Calculated properties

Task: estimate the GGA-PBEsol result for Sr2CrCoO6 in P4/mmm.
Answer: formation energy -2.18 eV per atom

Q: What does PET-OMAD-S (machine-learned potential) give for ordered Sn1.5Ge0.5SiN4 in Pm?
A: The formation energy is -0.25 eV per atom.

Q: What does DFT-LDA give for ordered Cd0.5Zn0.5S0.75Se0.25 in P3m1 (remark: doubtful: it includes the strain energy of another functional's geometry)?
A: The formation energy is -0.70 eV per atom.

Q: What does GGA-PBE give for NaCl-type GaSb (remark: doubtful: it includes the strain energy of another functional's geometry)?
A: The formation energy is 0.05 eV per atom.
In experiments on GaSb (F-43m), the formation enthalpy is -43.9 kJ/mol (298 K).

Q: What does GGA-PBEsol give for HfSn3O8 in P-42m?
A: The formation energy is -2.08 eV per atom.

Task: estimate the PET-OMat-S (machine-learned potential) result for WSiC2 in P3m1.
Answer: formation energy 0.22 eV per atom

Q: What does SevenNet-l3i5 (machine-learned potential) give for MgSnO2 in P4mm (remark: doubtful: it includes the strain energy of another functional's geometry)?
A: The formation energy is -1.75 eV per atom.

Q: What does r2SCAN+rVV10 give for Ag2Sb in P4/nmm (remark: doubtful: it includes the strain energy of another functional's geometry)?
A: The formation energy is 0.06 eV per atom.

Task: estimate the PET-OMat-S (machine-learned potential) result for MnFeCo6 in P4/mmm.
Answer: formation energy 0.04 eV per atom

Task: estimate the GGA-PBE result for SnGe2O6 in C2 (remark: doubtful: it includes the strain energy of another functional's geometry).
Answer: formation energy -1.48 eV per atom

Task: estimate the GGA-PBE result for Nb3Co3Ge2Si in P-62m (remark: doubtful: it includes the strain energy of another functional's geometry).
Answer: formation energy -0.48 eV per atom

Task: estimate the GGA-PBEsol result for MgPb5Se3Te3 in P3m1.
Answer: formation energy -0.35 eV per atom